r2SCAN+rVV10 gives a free-standing (001) film of 4 cation layers cut from polar orthorhombic (Pca21) Hf0.5Zr0.5O2 (polar axis c, Hf and Zr in alternate planes, in-plane lattice relaxed, with areas as cut, bare, faces named by its polarization as cut) (remark: not checked against measurements; the film left that phase as it relaxed, and what it became depends on the search) a cation layer 1 effective coordination number (layers numbered from the +P face) of 5.1, a cation layer 2 effective coordination number (layers numbered from the +P face) of 6.2, a cation layer 3 effective coordination number (layers numbered from the +P face) of 6.2 and a cation layer 4 effective coordination number (layers numbered from the +P face) of 5.1.

ωB97M-V//ωB97X-D3(BJ) gives the gas-phase dissociative ionization e⁻ + Mn(MeCp)(CO) → Mn(MeCp)⁺ + CO + 2 e⁻ (remark: not checked against measurements) a thermodynamic threshold energy at 0 K of 7.18 eV.

RPBE//rev-vdW-DF2 predicts that the reaction Co(CO)3(NO)(g) + Si2H6(g) → CoSi2(s) + 3 CO(g) + 1/2 H2(g) + NH3(g) + H2O(g) (remark: this method missed its lab check, putting depositions too far uphill) has a reaction energy without zero-point or thermal corrections of -1.95 eV, a Gibbs free energy of reaction at 200 °C and 1 bar partial pressure of each gas of -3.79 eV, a Gibbs free energy of reaction at 300 °C and 1 bar partial pressure of each gas of -4.21 eV and a Gibbs free energy of reaction at 400 °C and 1 bar partial pressure of each gas of -4.63 eV.

RPBE on rescaled r2SCAN geometries predicts that the O_i-S_Al defect pair (S off-center) in Al [Fm-3m, No. 225] (108-atom host supercell, solutes separated by 2.79 Å, no host atom adjacent to both, 3 aluminum atoms around O and 3 around S) (remark: not checked against measurements; takes r2SCAN's k-mesh correction, which is too large for this functional; may include binding to the vacancy beside S) has an Eb (positive if bound) of 0.153 eV.

HSE06 on r2SCAN geometries gives an In atom (bonded to 5 O; 3.69 Å from the defect) at interstitial H (charge +1; as a hydroxyl; nearest metals In at 2.6 Å, In at 2.7 Å, In at 2.7 Å, Zn at 2.7 Å and Zn at 3.6 Å) in low-density non-crystalline InGaZnO4 (mass density 5.24 g/cm³) (remark: such values missed their lab check, which had only other elements; a learned potential made the glass) a QCC C_Q for In-115 of 343 MHz.

r2SCAN ΔSCF on r2SCAN+rVV10 geometries predicts that a surface Ni atom (bonded to 6 Al and 4 Ni, and to Cl of the adsorbate; 0.2 Å below the adsorbate-free surface's top heavy atom; one of 2 alike) beside reacted GeCl4 (split into Cl3Ge (on Al and Ni) and Cl (on Al and Ni)) on bare NiAl(110) (coverage 1.08 per nm²) (remark: its lab check passed, but had no case like this; other products may be lower) has a binding energy of the Ni 2p3/2 photoemission line (zero at the Fermi level, calibrated using one measured line) of 852.45 eV, a Ni 2p3/2 BE shift from the substrate signal of -0.42 eV, an initial-state contribution to the Ni 2p3/2 core-level shift relative to the substrate peak of -0.37 eV and a final-state term of ΔEB(Ni 2p3/2) relative to the substrate peak of -0.05 eV.

ωB97M-V//r2SCAN+rVV10 gives hexafluoroacetylacetone (enol) adsorbed on hydroxylated wurtzite ZnO(10-10), with 3.0 terminal OH, 3.0 bridging OH and 3.0 H2O per nm² (coverage 0.75 per nm², reacted: split into C5HO2F6 (on Zn) and H (on O), 1 O-H bond opened) (remark: not checked against measurements; other products may be lower) an E_ads for reactive adsorption from the gas phase (negative if exothermic) of -1.36 eV.

r2SCAN+rVV10//rev-vdW-DF2 predicts that cyclo[CH(O)CH2CH2CHCHCH2CH2CH]* + O* → cyclo[CCH2CH2CHCH(O)CH2CH2CH]* + OH* on Ir(211) (remark: the same calculation in rev-vdW-DF2 missed its lab check; a lower path, on which other bonds change too, may exist) has a transition-state energy relative to the separately adsorbed reactants of 1.91 eV.

r2SCAN+rVV10//rev-vdW-DF2 predicts that the reaction CNH* → CN* + H* on Si-terminated tetragonal WSi2(112) (remark: the same calculation in rev-vdW-DF2 missed its lab check; the surface itself rearranges) has a reaction barrier measured from the adsorbed reactant of 1.24 eV.

ωB97M-V//ωB97X-D3(BJ) predicts that the gas-phase dissociation PtMe3⁻ → PtMe2 + CH3⁻ (remark: not checked against measurements) has a dissociation energy D_0 of 3.25 eV.

PBEsol predicts that Ag6 cluster on W(110) (unreacted adsorbed state) (remark: the same calculation in r2SCAN+rVV10 missed its lab check) has an energy of the heaped or upright form less the flat-lying form of 0.87 eV.

r2SCAN+rVV10 predicts that a free-standing (011) film of 8 cation layers cut from polar orthorhombic (Pca21) ZrO2 (polar axis c, 1×2 cell, with 1 × (OH⁻ added on the positive face and H⁺ added on the negative face) per 76 Å² cell) (remark: not checked against measurements; sensitive to the arrangement of H; the k-mesh can miss a band edge) has an ionisation potential at the positive polar surface of 6.43 eV, an E_vac − E_VBM at the negative polar surface of 6.52 eV, an EA (positive polar face) of 2.44 eV, a P− surface electron affinity of 2.53 eV and a calculated energy band gap (counting any surface states) of 3.98 eV.

dielectric-dependent range-separated hybrid r2SCAN gives Au substitutional at the Mo site of freestanding single-layer 2H-MoSe2 (remark: such values missed their lab check) an E(-/0) - E_VBM of 1.56 eV, an E_CBM - E(-/0) of 0.88 eV and a position of the 0/-1 defect transition level relative to E_vac of -4.43 eV.

HSE06 on r2SCAN geometries predicts that an O atom (neighbours Ga at 1.80 Å (which has 4 O), Zn at 1.87 Å (4 O), Zn at 1.96 Å (3 O); 2.47 Å from the defect) at an O vacancy holding one H (charge +1; as H on metal; the missing O was bonded to 1 In, 1 Ga and 2 Zn; nearest metals In at 2.0 Å, Zn at 2.3 Å, Zn at 2.4 Å, Ga at 2.7 Å and Zn at 3.5 Å) in amorphous In-Ga-Zn oxide (In:Ga:Zn = 1:1:2) (remark: such values missed their lab check; a learned potential made the glass; includes a lasting rearrangement of the glass) has a C_Q(¹⁷O) of 5.06 MHz and an electric field gradient asymmetry parameter of 0.51.

HSE06 on r2SCAN+rVV10 geometries predicts that a free-standing (110) film of 6 cation layers cut from anatase (I41/amd) TiO2 (bare) (remark: this method missed its lab check; the k-mesh can miss a band edge) has an ionisation energy from the bulk band edge (mean of both faces) of 7.88 eV.

r2SCAN+rVV10 gives one HF molecule in a-SiC:H (42 at.% H, Si40C44H60) (saddle point at one cell's diffusion bottleneck, centred 1.34 Å from the closest atom of the pristine glass, with a shortest contact of 1.24 Å (H–H)) (remark: the glass is a bond-switching model) a highest harmonic frequency of the guest (host atoms fixed) of 3280 1/cm, a 2nd highest harmonic eigenfrequency of the guest with the glass immobilised of 610 1/cm, a rigid-host harmonic frequency ω of guest mode 3 (in descending order of frequency) of 580 1/cm, an ω_harm of the guest (4th highest mode, fixed host) of 260 1/cm and an ω_harm of the guest (5th highest mode, fixed host) of 200 1/cm.

scalar-relativistic LDA predicts that an isolated pair of neutral Cu and Pd atoms (lowest electronic state found, relative to the separate atoms) (remark: not checked against measurements) has an interatomic potential at 0.7 Å of 586.3 eV, an interatomic potential at 0.8 Å of 345.1 eV, an interatomic potential at 0.9 Å of 211.5 eV, an interatomic potential at 1 Å of 131.4 eV, an interatomic potential at 1.1 Å of 81.62 eV and an interatomic potential at 1.2 Å of 50.38 eV.

r²SCAN gives Cl substituting for Ti at the coincidence interface of C54 TiSi2(001) with Ti-terminated TiN(111) (solute coverage of one atom per 1.38 nm², surface unit cells matched 7:19, relative rotation 4.2°, -3.1% and -3.6% strain on TiN, a < b < c setting) (remark: not checked against measurements; an idealized interface, with no sites tried inside the TiN; the host has moments that may be an artifact; the interface was relaxed in a higher electronic state; the conductor would break within itself first) an E_seg^surf for solute left on TiN after separation (reference: substitutional site in bulk TiSi2, negative if bound) of -7.83 eV.

optB88-vdW//r2SCAN+rVV10 predicts that (dimethylamino)trimethylsilane adsorbed on amorphous Si2N2O substrate exposing 1.7 NH2, 3.4 OH and 3.4 NH sites per square nanometer (cell footprint 1.18 nm²) (remark: not checked against measurements; one patch of a glass that a learned potential made; the slab has a lower form) has a molecular adsorption energy (negative if bound) of -0.94 eV.

scalar-relativistic ωB97M-V gives an isolated Be⁰–Zr⁰ atom pair (most stable electronic state found within the spin-unrestricted approach) (remark: unlike r2SCAN's) a net unpaired electron count at an internuclear distance of 0.1 Å of 2, a net unpaired electron count at an internuclear distance of 0.2 Å of 2, a net unpaired electron count at an internuclear distance of 0.4 Å of 0.00 and a net unpaired electron count at an internuclear distance of 1.8 Å of 2.

ωB97M-V//PBE0-D3(BJ) predicts that the gas-phase reaction SiCl4(SMe2) → SiCl4 + Me2S (remark: not checked against measurements; a ligand is only loosely held) has a DH_298 (bond dissociation enthalpy) of 11.6 kJ mol⁻¹, a Gibbs free energy of reaction at 298 K and 1 bar of -25 kJ mol⁻¹, a Gibbs free energy of reaction at 500 K and 1 bar of -55 kJ mol⁻¹ and a Gibbs free energy of reaction at 700 K and 1 bar of -85 kJ mol⁻¹.

r2SCAN-D4//ωB97X-D3(BJ) gives the gas-phase dissociative ionization e⁻ + La(iPrCp)3 → La(iPrCp)2⁺ (rearranged) + iPrCp + 2 e⁻ (remark: not checked against measurements) a thermodynamic threshold energy at 0 K of 8.21 eV.

PBEsol predicts that the surface step with line direction [010] on the (100) plane of Mo [Im-3m, No. 229] (unreconstructed monatomic step, vicinal (901) surface, terrace width 14.1 Å, averaged over Mo atoms with coordination number 13 (cutoff 3.25 Å)) has an outward relaxation perpendicular to the vicinal surface relative to the bulk-terminated position of 0.04 Å, an average change from bulk in the lengths of bonds to neighboring atoms of -0.7 % and an εd − EF (occupied states only) of -2.81 eV.

HSE06 on r2SCAN geometries gives an O atom (bonded to 4 Zn at 1.87 to 2.40 Å) in a-In-Zn-O (cation ratio In:Zn = 1:3) (no defects, quench #2) (remark: such values missed their lab check; a learned potential made the glass) a C_Q(¹⁷O) of 1.87 MHz.

B3LYP-D4/C-PCM gives the first intermediate in the aqueous cleavage of the Si-Si bond of Si(OSiH3)(SiH3)2-SiH3 (a cluster model of silicon under its native oxide) by water (3 further explicit waters, in pure water, associative path; at this point: adduct) a silicon–silicon separation along the bond to the leaving group of 2.350 Å.

RPBE//rev-vdW-DF2 gives the reaction RuCp2* → Ru(Cp)* + (Cp)* on Ru(0001) precovered with 7.5 NH per nm² (1.59 nm² cell) (remark: the barrier may be too high, as the path starts above the reactants' lowest state; DFT didn't follow the whole path) an apparent activation energy relative to the gas-phase reactant of 3.19 eV.

ωB97M-V//ωB97X-D3(BJ) predicts that the gas-phase reaction Ru(C2H5)Cp(CO)2 + SiF(OSiH3)3 → RuCpF(CO)2 + Si(OSiH3)3(CH2CH3) (second reactant: a molecular model of a fluoride; surface modeled: silica) (remark: not checked against measurements; part of the path wasn't followed, so the barrier may be higher) has a singlet TS enthalpy relative to isolated reactants (T = 298 K) of 181.8 kJ mol⁻¹.

r²SCAN gives interstitial C near the interface of SiO2 on 4H-SiC(11-20) (0.9 Å into the 4H-SiC from interface 1, bonded to 1 C + 2 Si at charge +2, bonded to 1 C + 3 Si at charge -2, Fermi level at the VBM of 4H-SiC, against graphite) (remark: one site in one model; not converged with the cell's size; not checked against measurements) a defect formation energy in charge state -2 of 9.30 eV.

r²SCAN gives hydrogen interstitial (H_i) in a-In-Ga-Zn-O with In:Ga:Zn = 5:1:3 (q = -1, hydroxyl site: O coordinated by Zn (2.06 Å), In (2.17 Å), In (2.39 Å), next O 1.51 Å away from H) (remark: a learned potential made the glass; this method's wavenumbers just missed their lab check) a harmonic O-H stretching frequency of 2688 1/cm, an oxygen–hydrogen bond length of 1.015 Å and a net Bader charge of H of 0.62 e.

ωB97M-V//ωB97X-D3(BJ) predicts that the gas-phase ion-pair formation e⁻ + TiCl3(OPh) → TiCl3⁻ + OPh⁺ + e⁻ (remark: not checked against measurements; far from the other functionals) has a thermodynamic threshold energy at 0 K of 9.42 eV.

B2GP-PLYP-D3(BJ)//ωB97X-D3(BJ) gives the gas-phase dissociative electron attachment e⁻ + AlEt3 → AlEt2⁻ + C2H5 (remark: not checked against measurements) a thermodynamic threshold energy at 0 K of 2.30 eV.

CCSD(T)//ωB97X-D3(BJ) predicts that gaseous YH(vinyl)2 (name: hydridodivinylyttrium) (remark: not checked against measurements) has an ionisation energy (vertical) of 8.91 eV, an IE_ad (rearranged cation structure) of 5.65 eV, a vertical first electron affinity of 0.26 eV, an EA_ad of 0.56 eV and a vertical detachment energy (VDE) of the anion of 0.74 eV.